DFT results

- a-GaZnO (Ga:Zn = 1:1), O atom (bonded to 2 Ga and 1 Zn; 1.46 Å from the defect) at interstitial H (charge +1; as a hydroxyl; nearest metals Ga at 2.3 Å, Zn at 2.3 Å, Ga at 2.4 Å, Ga at 2.6 Å and Zn at 2.8 Å): HSE06 on r²SCAN geometries (remark: such values missed their lab check; a learned potential made the glass) ¹⁷O quadrupolar coupling constant C_Q -3.78 MHz